Computed values

When zirconium disulfide [No. 225] is calculated with LDA+SOC, the mean Fermi velocity is 3.217 10⁵ m/s.

We ran DFT-PBE on laffittite (AgHgAsS3) ((001) biaxial strain, ε = -0.5%) and found that its electron effective mass is 0.56 m_e.